First-principles data

According to DFT (PBEsol), triclinic ordered Ta1.25Nb0.75O3 (space group P1, No. 1) has a volume of 13 Å³ per atom.
According to SevenNet-l3i5 (machine-learned potential), Pb2SeTe (space group Pmn21) has a volume of 33 Å³ per atom.
According to DFT (PBEsol), cubic LiNi2Si (space group Fm-3m, No. 225) has a volume of 10 Å³ per atom.
At the DFT (PBEsol) level, monoclinic La4B2O4N (space group Cm, No. 8) shows a volume of 14 Å³ per atom.
According to DFT (PBEsol), monoclinic Pt3S2Se2Te2 (space group Cm, No. 8) has a volume of 21 Å³ per atom.
At the r2SCAN meta-GGA level, orthorhombic KRb3Ge2I8 (space group Amm2, No. 38) shows a volume of 45 Å³ per atom.
According to PET-OMat-S (machine-learned potential), CoNi2Sn4 (space group C2/m) has a volume of 18 Å³ per atom.
According to PET-MAD-S 1.6 (machine-learned potential), orthorhombic TiSiGe (space group Fdd2, No. 43) has a volume of 15 Å³ per atom.
According to DFT (PBEsol), hexagonal CaAuAs (space group P-6m2, No. 187) has a volume of 22 Å³ per atom.
At the MACE-MPA-0 (machine-learned potential) level, In4TiVF2Cl8 (space group I4/mmm) shows a volume of 28 Å³ per atom.
According to PET-OMAD-S (machine-learned potential), monoclinic CdAl4AsP3S (space group Pm, No. 6) has a volume of 22 Å³ per atom.
At the SevenNet-l3i5 (machine-learned potential) level, Tl2CrFI3 (space group Immm) shows a volume of 33 Å³ per atom.
At the r2SCAN meta-GGA level, rhombohedral ScHfN2 (space group R-3m, No. 166) shows a volume of 11 Å³ per atom.
At the DFT (PBEsol) level, orthorhombic Ca2Ni (space group Pnma, No. 62) shows a volume of 28 Å³ per atom.
At the HSE06 hybrid DFT level, Zn4Al (space group C2/m) shows a volume of 15 Å³ per atom.
According to r2SCAN+rVV10, monoclinic Mo2PtSe6 (space group C2/m, No. 12) has a volume of 22 Å³ per atom.